When R-3m AgInO2(01-12) on P21/c TaON(11-1) is calculated with r2SCAN+rVV10, the work of separation is 1.67 J/m², the shortest distance across is 2.12 Å and the interface dipole is -0.922 eV.